{"formula": "Ce2Rh", "sg": "R-3m", "xc": "SevenNet-0 (machine-learned potential)", "remark": "doubtful: it relaxed to a cell whose proportions differ from the given one's by over 8%", "single-crystal elastic constant C11 [GPa]": 28.89, "single-crystal elastic constant C12 [GPa]": 20.26, "single-crystal elastic constant C13 [GPa]": 24.47, "single-crystal elastic constant C33 [GPa]": 39.99, "single-crystal elastic constant C44 [GPa]": 8.18}
{"formula": "CoNiCd2", "sg": "P4/mmm, tetragonal", "xc": "SevenNet-0 (machine-learned potential)", "remark": "doubtful: it relaxed to a cell whose proportions differ from the given one's by over 8%", "single-crystal elastic constant C11 [GPa]": 157.1, "single-crystal elastic constant C12 [GPa]": 49.35, "single-crystal elastic constant C13 [GPa]": 99.31, "single-crystal elastic constant C33 [GPa]": 133.2, "single-crystal elastic constant C44 [GPa]": 46.06}
{"formula": "Ag2CuIn", "sg": "I4/mmm", "xc": "PET-OMat-S (machine-learned potential)", "single-crystal elastic constant C11 [GPa]": 94.18, "single-crystal elastic constant C12 [GPa]": 103.0, "single-crystal elastic constant C13 [GPa]": 73.50, "single-crystal elastic constant C33 [GPa]": 115.9, "single-crystal elastic constant C44 [GPa]": 30.24}
{"formula": "CsNbBr6", "sg": "R-3m, rhombohedral", "xc": "GGA-PBEsol", "single-crystal elastic constant C11 [GPa]": 17.87, "single-crystal elastic constant C12 [GPa]": 7.60, "single-crystal elastic constant C13 [GPa]": 2.35, "single-crystal elastic constant C33 [GPa]": 21.58, "single-crystal elastic constant C44 [GPa]": -2.00}
{"formula": "Ta2Pt", "sg": "I4/mmm, tetragonal", "xc": "EAM (force field)", "remark": "doubtful: it relaxed to a cell whose proportions differ from the given one's by over 8%", "single-crystal elastic constant C11 [GPa]": 344.9, "single-crystal elastic constant C12 [GPa]": 69.12, "single-crystal elastic constant C13 [GPa]": 151.1, "single-crystal elastic constant C33 [GPa]": 226.7, "single-crystal elastic constant C44 [GPa]": 40.29}
{"formula": "TiRhCuSn", "sg": "F-43m, cubic", "xc": "BEEF-vdW", "remark": "doubtful: the cell is unstable against strain in DFT", "single-crystal elastic constant C11 [GPa]": 140.8, "single-crystal elastic constant C12 [GPa]": 146.6, "single-crystal elastic constant C44 [GPa]": 64.36}
{"formula": "Ga2At3", "sg": "I4_1/amd, tetragonal", "xc": "PET-MAD-S 1.6 (machine-learned potential)", "single-crystal elastic constant C11 [GPa]": 40.81, "single-crystal elastic constant C12 [GPa]": 14.71, "single-crystal elastic constant C13 [GPa]": 13.19, "single-crystal elastic constant C33 [GPa]": 38.06, "single-crystal elastic constant C44 [GPa]": -15.67}
{"formula": "AgGa2AsSe2", "sg": "I-4m2, tetragonal", "xc": "BEEF-vdW", "single-crystal elastic constant C11 [GPa]": 84.83, "single-crystal elastic constant C12 [GPa]": 20.52, "single-crystal elastic constant C13 [GPa]": 38.12, "single-crystal elastic constant C33 [GPa]": 74.24, "single-crystal elastic constant C44 [GPa]": -0.83}